First-principles data

formula, symmetry, functional, formation energy from the elements [eV atom⁻¹]
Al9GaIn2Sb12, "Pm, monoclinic", r²SCAN+rVV10, -0.2